Computed values

compound	system	theory	surface energy per unit area [J/m2]
marrite (AgAsPbS3)	(001) face, film thickness 7.2 Å	r²SCAN	0.27